Simulation summary

amorphous form of InGaZnO4, O atom (bonded to 1 In, 1 Ga and 1 Zn; 3.22 Å from the defect) at interstitial H (charge +1; as a hydroxyl; nearest metals In at 2.6 Å, In at 2.6 Å, In at 2.8 Å, Ga at 3.3 Å and In at 3.3 Å); LAK on r2SCAN geometries (remark: such values missed their lab check; a learned potential made the glass); NQCC C_Q for ¹⁷O 3.98 MHz